Calculated properties

- NiAgIn2 (space group Imm2), (010) surface, 10.8 Å film: HISS (remark: doubtful: it includes the strain energy of another functional's geometry) surface energy 1.0 J/m²
- Co2AlSi2 (space group P-3m1), Na dopant on a Si site, doped with 16.7% sodium: DFT (r2SCAN) density of states within about 0.4 eV of the Fermi level 0.547 states/eV per atom
- ScNi5Al4 (space group P4/mmm): PET-OMat-S (machine-learned potential) elastic constant C44 89.96 GPa, Poisson's ratio (Hill average) 0.309
- (11-20)-oriented Co3NiCu2 surface (space group P-6m2), 7.4 Å thick film: vdW-DF2 calculated band gap 0.0 eV
- Ca2Ir4InGe3 (space group C222), Co dopant on an Ir site (site 1 of 3), on 1 of 12 sublattice sites: DFT (PBEsol) substitution energy 0.6 eV
- (11-20)-oriented Tl3AsSe3 surface (space group R3m), 9.8 Å thick film: HSE06@PBE calculated smallest direct gap 1.851 eV [experimental value: bulk Tl3AsSe3 (R3m): band gap 1.3 eV]
- CrPt6Cu (space group Fm-3m), neutral Cu vacancy, 32-atom cell, from the pure elements: AM05 (remark: doubtful: it includes the strain energy of another functional's geometry) defect formation energy 1.4 eV
- (11-20)-oriented CdIn4Sb4S surface (space group R3m), 9.1 Å thick film: DFT (PBEsol) surface energy 0.4 J/m²
- Sc3InAl2N6 (space group Cm), neutral In-on-Al antisite (5-fold site), 36-atom cell: DFT (r2SCAN) calculated widest gap near the Fermi level 1.816 eV, calculated gap between filled and empty levels 1.816 eV
- Ca3Al3Si2TaO14 (space group P321), neutral O monovacancy (next to 1 Al and 1 Si), 46-site supercell, all Δμ = 0 relative to the elemental phases: r2SCAN+rVV10 defect formation energy 6.3 eV
- Rh3Cu (space group I4/mmm): hybrid DFT (HSE06) density of states within about 0.4 eV of the Fermi level 0.884 states/eV per atom
- Mo2S3Te (space group P2/m), neutral H in an interstitial position, 24-site supercell, all Δμ = 0 relative to the elemental phases: PET-OMat-S+D3(BJ) (machine-learned potential) defect formation energy 0.6 eV